Simulation summary

When the Zn–Ga$_{2}$AsP(001) interface is calculated with r2SCAN, the interface energy is 0.509 J m⁻².

When V$_{6}$Ga$_{2}$H (I4/mmm) is calculated with r2SCAN, the crystallographic density D$_{x}$ is 6.78 g/cm^3, the decomposition energy (negative if stable) is 22 meV/atom, the cohesion energy is 4.27 eV/atom and the electronic density of states at the Fermi level N(E$_{F}$) is 0.57 per eV per atom.

When the α-W(110)/TaRu(101) interface is calculated with r2SCAN+rVV10, the W$_{sep}$ is 6.18 J m⁻², the d$_{min}$ (film–substrate) is 2.72 Å and the work function difference (W minus TaRu) is 0.279 eV.

When the ZrB$_{2}$–GaSb(110) interface is calculated with r2SCAN with HSE06 band edges (remark: this method failed a lab check: a barrier's change between two contacts on one III–V crystal; this method failed a lab check: a barrier's change between two nitrides or other such compounds on Si or Ge), the electron Schottky barrier is 0.301 eV and the hole Schottky barrier is 0.236 eV.

We ran r2SCAN+rVV10 on P-4m2 Ga2AsP(112) [zincblende (110)] on Fm-3m PbSe(110) and found that its W$_{sep}$ is 0.398 J m⁻², its d$_{min}$ (film–substrate) is 2.50 Å and its interfacial dipole energy is 0.581 eV.

When the Li–InAlAs$_{2}$(110) interface is calculated with r2SCAN with HSE06 band edges (remark: this method failed a lab check: a barrier's change between two contacts on one III–V crystal; this method failed a lab check: a barrier's change between two nitrides or other such compounds on Si or Ge), the electron Schottky barrier is -0.159 eV and the hole Schottky barrier is 1.52 eV.

When Im-3m Ta(110) on Cc BiScO3(010) is calculated with r2SCAN+rVV10 with HSE06 band edges (remark: this method failed a lab check: a barrier's change between two metals on one substrate), the electron Schottky barrier is 0.801 eV and the hole Schottky barrier is 2.79 eV.

We ran r2SCAN+rVV10 with HSE06 band edges on Fm-3m Al(111) on Pm-3m Ca3PN(100), fit 4 (remark: this method failed a lab check: a barrier's change between two metals on one substrate) and found that its electron Schottky barrier is 1.07 eV and its hole Schottky barrier is 0.548 eV.

We ran r2SCAN+rVV10 with HSE06 band edges on a cubic LaNi2(100)/tetragonal copper zinc germanium sulfide (001) Schottky contact (remark: this method failed a lab check: a barrier's change between two metals on one substrate) and found that its electron Schottky barrier is 1.02 eV and its hole Schottky barrier is 0.646 eV.

When tetragonal BaTiO$_{3}$(100) with a CuAu$_{3}$(100) overlayer, lattice match 3 is calculated with r2SCAN+rVV10 with HSE06 band edges (remark: this method failed a lab check: a barrier's change between two metals on one substrate), the electron Schottky barrier is 0.120 eV and the hole Schottky barrier is 3.16 eV.

We ran a dielectric-dependent hybrid + SOC on β-AlGaO3/β-Al0.5Ga1.5O3 on β-AlGaO3(010) (remark: this method failed a lab check: barrier for holes) and found that its valence band lineup (β-AlGaO$_{3}$ measured from β-Al$_{0.5}$Ga$_{1.5}$O$_{3}$) is -0.0874 eV.

When Hf5N2 (C2/c) is calculated with r2SCAN, the modulus of rigidity is 88 GPa and the Young modulus is 226 GPa.

We ran r2SCAN+rVV10 on the NaCl(100)/Sb$_{2}$S$_{3}$(100) interface and found that its W$_{sep}$ is 0.222 J m⁻², its d$_{min}$ (film–substrate) is 2.88 Å and its interfacial dipole energy is -0.124 eV.

We ran HSE06 on hexagonal InGaO3 (P63/mmc) and found that its HSE06 Fermi surface complexity factor for electrons is 1, its HSE06 conduction-band effective mass in the light-mass direction is 0.24 m_0, its HSE06 electron effective mass along the heaviest direction is 0.24 m_0, its minimum vertical separation between the two lowest conduction bands near the CBM (HSE06) is 1.89 eV, its assured n-type complexity factor calculated with the HSE06 hybrid functional is 1 and its assured HSE06 electron DOS effective mass is 0.24 m_0.

We ran r2SCAN on the HfSi$_{2}$–AlAs(110) interface and found that its interface energy is 1.05 J m⁻².

We ran r2SCAN+rVV10 with HSE06 band edges on F-43m BeS(110) on Pnnm RuAs2(010) and found that its valence band lineup (BeS measured from RuAs$_{2}$) is -1.32 eV and its conduction band lineup (BeS measured from RuAs$_{2}$) is 1.76 eV.